## Li5VOF5 (P4/mmm)
HSE06 hybrid DFT results
largest atomic moment: 2.16 μB
magnetisation: 0.00 T
lead of parallel spins over the best other order: -223 meV per magnetic atom